Calculated properties

* La2Y3N4 (lanthanum yttrium nitride) (C2/m): hybrid DFT (HSE06) largest magnitude of the magnetisation integrated over one La-centred atomic sphere 0.11 μB